DFT results

HSE06 on r2SCAN geometries run on amorphous Ga2O3, Ga atom (bonded to 5 O at 1.87 to 2.09 Å), defect-free, quenched sample 1 (remark: such values missed their lab check; a learned potential made the glass) finished: quadrupole interaction constant C_Q of the ⁷¹Ga nucleus = -15.9 MHz
r²SCAN run on amorphous phase of In-Ga-Zn-O with 2:3:1 cation stoichiometry, Ga atom (bonded to 4 O; 3.98 Å from the defect) at interstitial H (charge -1; as H on metal; nearest metals Ga at 1.8 Å, In at 2.0 Å, Ga at 2.8 Å, Ga at 3.0 Å and Ga at 3.2 Å) (remark: such values missed their lab check; a learned potential made the glass; usually not the lowest form at this charge) finished: quadrupole interaction constant C_Q of the ⁷¹Ga nucleus = -28.4 MHz, EFG asymmetry parameter η = 0.76
LAK on r2SCAN geometries run on amorphous phase of In-Ga-Zn-O with 1:3:2 cation stoichiometry, Ga atom (bonded to 4 O; 3.81 Å from the defect) at interstitial H (charge -1; as H on metal; nearest metals Ga at 1.6 Å, Ga at 2.5 Å, Zn at 2.8 Å, Zn at 2.9 Å and Zn at 3.4 Å) (remark: such values missed their lab check; a learned potential made the glass; usually not the lowest form at this charge; includes a lasting rearrangement of the glass) finished: quadrupole interaction constant C_Q of the ⁷¹Ga nucleus = -14.1 MHz
LAK on r2SCAN geometries run on amorphous oxide of Ga and Zn in the atomic ratio 2:1, Ga atom (neighbours O at 1.82, 1.84, 1.89 and 1.91 Å; nearest metal Ga at 3.24 Å; 2.31 Å from the defect) at interstitial H (charge +1; as a hydroxyl; nearest metals Ga at 2.2 Å, Ga at 2.3 Å, Ga at 2.6 Å, Ga at 2.8 Å and Ga at 3.4 Å) (remark: such values missed their lab check; a learned potential made the glass) finished: quadrupole interaction constant C_Q of the ⁷¹Ga nucleus = -19.6 MHz, EFG asymmetry parameter η = 0.54